Calculated properties

r2SCAN+rVV10 predicts that CuTe2I in P21/c has a density of 5.90 g cm⁻³, an energy relative to the most stable decomposition products of -24 meV atom⁻¹ and an atomisation energy per atom of 2.79 eV/atom.

PBE predicts that xenotime-type LuAsO4 has a density of 6.67 g cm⁻³, an energy relative to the most stable decomposition products of -158 meV atom⁻¹ and an atomisation energy per atom of 5.59 eV/atom.

PBE gives Ba2MnSbO6 in I4/mmm a density of 6.58 g cm⁻³, an energy relative to the most stable decomposition products of 67 meV atom⁻¹, an atomisation energy per atom of 5.03 eV/atom and a N(EF) of 0.02 per eV per atom.

r2SCAN+rVV10 gives CaSnN2 in R-3m a density of 5.98 g cm⁻³, an energy relative to the most stable decomposition products of -129 meV atom⁻¹ and an atomisation energy per atom of 4.52 eV/atom.

r²SCAN predicts that NaRh4As2Te in P4/mmm has a density of 8.30 g cm⁻³, an energy relative to the most stable decomposition products of 173 meV atom⁻¹, an atomisation energy per atom of 4.32 eV/atom and a N(EF) of 0.39 per eV per atom.

r²SCAN predicts that CsNa2AuO2 in Pnnm has a density of 5.66 g cm⁻³, an energy relative to the most stable decomposition products of -2 meV atom⁻¹ and an atomisation energy per atom of 3.17 eV/atom.

r2SCAN+rVV10 gives PbBrCl in Imma a density of 5.85 g cm⁻³ and an atomisation energy per atom of 3.18 eV/atom.

r²SCAN predicts that ScNiAl in Pnma has a density of 4.59 g cm⁻³, an energy relative to the most stable decomposition products of -15 meV atom⁻¹, an atomisation energy per atom of 4.74 eV/atom and a N(EF) of 0.45 per eV per atom.

r²SCAN gives antifluorite Be2C a density of 2.47 g cm⁻³ and an atomisation energy per atom of 5.36 eV/atom. Experimentally, it has a density of 2.43 g/cm³ (antifluorite) and a cohesive energy of 5.12 eV per atom (cubic, atomization energy from thermochemical data at 298 K).

r2SCAN+rVV10 gives Cs3K3Gd2Cl12 in P1 a density of 3.13 g cm⁻³, an energy relative to the most stable decomposition products of 16 meV atom⁻¹ and an atomisation energy per atom of 3.98 eV/atom.

rev-vdW-DF2 gives Ba3PtI4 in P-3m1 a density of 5.13 g cm⁻³ and an energy relative to the most stable decomposition products of 144 meV atom⁻¹.

PBE gives ZnO in Pnma a density of 4.79 g cm⁻³, an energy relative to the most stable decomposition products of 69 meV atom⁻¹ and an atomisation energy per atom of 3.47 eV/atom. In experiments on ZnO (P63mc), the cohesive energy is 728.18 kJ/mol (atomisation enthalpy at 298 K). In experiments on ZnO (zincite, P63mc), the density is 5.6 g/cm³.

PBE gives CrSnF4 in R3 a density of 4.00 g cm⁻³, an energy relative to the most stable decomposition products of 151 meV atom⁻¹ and an atomisation energy per atom of 4.17 eV/atom.

r²SCAN gives Fe3GeN in I4/mcm (no spin) a density of 8.42 g cm⁻³, an atomisation energy per atom of 4.29 eV/atom and a N(EF) of 1.326 per eV per atom.

r²SCAN predicts that Ba7Mn16P16 in C2/m has a density of 4.59 g cm⁻³, an energy relative to the most stable decomposition products of 21 meV atom⁻¹, an atomisation energy per atom of 4.06 eV/atom and a N(EF) of 0.35 per eV per atom.

PBE predicts that PbSeO3 in Ama2 has a density of 6.57 g cm⁻³, an energy relative to the most stable decomposition products of 22 meV atom⁻¹ and an atomisation energy per atom of 4.00 eV/atom. When PbSeO3 (monoclinic, P21/m) is measured, the density is 7 g/cm³ (298 K).

r²SCAN gives LiScSn in P6_3/mmc (NM calculation) a density of 4.69 g cm⁻³, an atomisation energy per atom of 3.60 eV/atom and a N(EF) of 0.28 per eV per atom.

PBE predicts that Tm3YO6 in R3 has a density of 8.09 g cm⁻³ and an energy relative to the most stable decomposition products of 51 meV atom⁻¹.

PBE gives Ti2ReFe in Fm-3m a density of 9.89 g cm⁻³, an energy relative to the most stable decomposition products of 30 meV atom⁻¹, an atomisation energy per atom of 6.20 eV/atom and a N(EF) of 0.58 per eV per atom.

r2SCAN+rVV10 predicts that Li3PS4 in P63mc has a density of 1.92 g cm⁻³, an energy relative to the most stable decomposition products of 26 meV atom⁻¹ and an atomisation energy per atom of 3.64 eV/atom.

PBE predicts that EuH2 in Pnma has a density of 6.43 g cm⁻³, an energy relative to the most stable decomposition products of -27 meV atom⁻¹ and an atomisation energy per atom of 2.74 eV/atom.

PBE predicts that Zr3Ga2 in P4/mbm has a density of 6.84 g cm⁻³, an atomisation energy per atom of 5.32 eV/atom and a N(EF) of 1.05 per eV per atom.

r²SCAN gives YB in Cmcm a density of 4.48 g cm⁻³, an energy relative to the most stable decomposition products of 17 meV atom⁻¹, an atomisation energy per atom of 5.61 eV/atom and a N(EF) of 0.60 per eV per atom.

PBE gives Ag2GaBS4 in I-4 a density of 4.59 g cm⁻³, an energy relative to the most stable decomposition products of 28 meV atom⁻¹ and an atomisation energy per atom of 3.65 eV/atom.